DFT results

* InGaZnO₄ in a low-density amorphous state at 5.53 g/cm³, O atom (of a hydroxyl; neighbours Zn at 1.96 Å (which has 5 O), Ga at 2.10 Å (5 O), Zn at 2.40 Å (5 O); H at 0.973 Å; 0.97 Å from the defect) at interstitial H (charge +1; as a hydroxyl; nearest metals Zn at 2.4 Å, Ga at 2.7 Å, Zn at 2.8 Å, Ga at 2.8 Å and Zn at 2.9 Å): r²SCAN ΔSCF (remark: a learned potential made the glass; without the cell's charged background, about 0.2 eV higher per unit of positive charge) O 1s BE shift vs. mean O BE of the defect-free film 0.91 eV